First-principles data

At the DD-r2SCAN level, interstitial Cu in alpha-quartz SiO2 [P3221] (net spin 1 μB at charge 0 and 0 μB at charge -1, in a metastable form at charge -1) (remark: one charge is never the lowest (negative U); such values missed their lab check) shows a vertical emission energy for radiative electron capture at charge state 0 of 1.10 eV, a vertical absorption energy for exciting an electron from the defect at charge -1 to the conduction band of 4.41 eV, a vertical optical emission energy, defect to valence band, charge -1 before capture of 6.17 eV and a vertical valence-band-to-defect transition energy, initial charge 0 of 9.48 eV.